DFT results

AgZn2InPo4 (space group I-42m); Boltzmann equation in r2SCAN (remark: without scattering by electrons); ratio of the best direction's lattice thermal conductivity to the worst's at 300 K by the Boltzmann equation in r2SCAN 1.17; lattice thermal conductivity in its worst direction at 300 K by the Boltzmann equation in r2SCAN 1.76 W/(m K); mean lattice thermal conductivity in r2SCAN at 300 K 1.96 W/(m K)
Li11Mn13O32 (space group C2/m); r2SCAN+U, Reuss's bound at 300 K; Reuss bulk modulus at 300 K by r2SCAN+U 105.0 GPa